First-principles data

| Compound | System | Method | Remark | Result |
|---|---|---|---|---|
| macedonite (PTO) | substitutional sodium impurity at the titanium site | DD-RSH-CAM | this charge state isn't settled | distance from the Na atom to its nearest neighbour, O (charge -1) 2.21 Å; displacement of the Na atom from the lattice site (charge -1) 0.11 Å; distance from the Na atom to its nearest neighbour, O (charge -2) 2.20 Å; displacement of the Na atom from the lattice site (charge -2) 0.07 Å; distance from the Na atom to its nearest neighbour, O (charge -3) 2.19 Å; displacement of the Na atom from the lattice site (charge -3) 0.15 Å |
| bare Ru(0001) surface | reaction SiMe3(NHSiMe3) → Si2C5H16N* + CH3* (SiMe3(NHSiMe3) = hexamethyldisilazane), A = 1.01 nm², P = 10 Pa | transition-state theory on optB88-vdW//r²SCAN+rVV10 | r2SCAN+rVV10 missed its lab check on sticking probabilities; with estimated vibrations | log10 of the rate constant of the reaction from the adsorbed state in s⁻¹ (250 °C) 3.8 |
| amorphous multicomponent oxide with In, Ga and Zn cations in a mole ratio of 2:3:1 | O atom (bonded to 2 Ga and 1 Zn; 2.67 Å from the defect) at an O vacancy holding one H (charge -1; as H on metal; the missing O was bonded to 1 In and 2 Ga; nearest metals Ga at 1.8 Å, Ga at 1.8 Å, In at 2.1 Å, Ga at 3.6 Å and Ga at 3.6 Å) | HSE06 on r²SCAN geometries | such values missed their lab check; a learned potential made the glass; it may ionize in a larger cell; metals trap two of the electrons, and in HSE06 such forms are almost never as stable as charge +1 | quadrupole coupling C_Q of ¹⁷O 5.96 MHz |
| H2O2-mediated Al–O bond scission in the Al2O3 model cluster Al(OH)F(H2O)-OAl(OH)2(H2O) in water without cleavage of the etchant's O–O bond | 3 additional explicit water molecules, 1 M etchant, pathway in which the metal first binds the incoming group | LC-ωPBE-D3(BJ)/SMD//B3LYP-D4 | this method missed its lab check; the change with temperature is unreliable; the metal has fewer neighbors than in many solids, so may react far more easily than its film; the metal may hold too few waters; ωB97M-V's barriers on metals are below measured ones; forms with a further bridge, which can be much lower, were left out | log10 of the Eyring rate per bond in s⁻¹ (80 °C, 1 mol/L of etchant) 6.5 |
| hydroxylated (0001) surface of wurtzite-type ZnO, bearing 5.6 bridging OH groups per square nanometre | reaction O-H* + AlCl3 → O-AlCl2* + HCl (first ligand exchange), in-plane supercell area 1.08 nm² | ωB97M-V//r²SCAN+rVV10 | r2SCAN+rVV10 missed its lab check on barriers; the polar slab has an unscreened field | activation barrier (from an intermediate) 2.20 eV; transition-state energy (relative to the separated reactants) -2.20 eV; reverse barrier (from an intermediate) 1.69 eV |
| the first transition state in the aqueous cleavage of the Hf-N bond of Hf(OH)3-NH2 (a cluster model of the oxidised surface of a nitride of Hf) by HF | 3 further explicit waters, etchant at 1 mol/L, a path on which the metal first binds the new group; at this point: Hf-F forms | ωB97M-V/SMD//B3LYP-D4 | - | Hf-N Wiberg bond order (bond to the leaving group) 0.35; intrinsic atomic orbital charge on the central Hf 1.73 e; intrinsic atomic orbital charge on the leaving N -0.80 e; Hf-F Wiberg bond order (forming bond) 0.12 |
| the reaction cyclo[C(CHCH2)CHCHCHCH]* → cyclo[C(CCH2)CHCHCHCH]* + H* on Ru/Si-terminated CsCl-type RuSi(110) | - | harmonic transition-state theory on optB88-vdW//rev-vdW-DF2 | the same calculation in rev-vdW-DF2 missed its lab check on barriers; the barrier may be too low, as DFT didn't follow the whole path | log10 of the forward rate constant in s⁻¹ (200 °C) -0.6; log10 of the forward rate constant in s⁻¹ (300 °C) 1.8; log10 of the forward rate constant in s⁻¹ (400 °C) 3.6; log10 of the backward rate constant in s⁻¹ (300 °C, per site at unit coverages) 6.1 |
| V_O in a-In2O3 | sample #1, 180 atoms | HSE06 (relaxed in HSE06) | a learned potential made the glass; not checked against measurements; corrected for the glass's own relaxation; a lower path may be missing | long-range migration barrier from the deepest site (charge +2) 0.94 eV |